Simulation summary

According to DFT (r2SCAN), Au2SnBi2 in P21/m has a formation energy of 0.02 eV per atom. At the DFT (PBEsol) level, Ti3CuN2 in P63/mmc shows a formation energy of -1.30 eV per atom. According to DFT (PBEsol), tetragonal Ag1 Au2 P1 S4 in I$\bar{4}$2m has a formation energy of -0.05 eV per atom. At the RPA@r²SCAN level, rhombohedral F1 Mg1 N1 Sr1 in R3m shows a formation energy of -1.82 eV per atom.